Calculated properties

Task: estimate the PET-OMAD-S (machine-learned potential) result for cubic Sr2SbTaO6 (Fm-3m) (at 6 GPa).
Answer: enthalpy relative to the R-3 structure 107.5 meV/atom